Computed values

Calculations on interstitial O at the (131) twin boundary of C54-TiSi2 (1.37 solutes/nm², a < b < c setting) with r2SCAN (remark: not checked against measurements) yield a most-stable-site segregation energy, bulk TiSi2 same-site reference, negative when bound of -1.13 eV.